According to MACE-MPA-0 (machine-learned potential), HfZrTi2O8 in Pm has a ΔHf of -3.34 eV atom⁻¹. According to rSCAN, zirconium diselenide in Pca21 (remark: doubtful: it includes the strain energy of another functional's geometry) has a ΔHf of -1.42 eV atom⁻¹. At the PBEsol level, lithium carbonate in P21/m shows a ΔHf of -1.94 eV atom⁻¹. As measured, Li2CO3 (C2/c) has a formation enthalpy of -1215.9 kJ/mol, or -2.1003 eV/atom (298 K). At the PBE+D3(BJ) level, a 2D sheet of MoSTe in R3m (1L) shows a ΔHf of -0.46 eV atom⁻¹.